1T-hafnium ditelluride by r²SCAN+rVV10 → calculated isolated monolayer bandgap 0.00 eV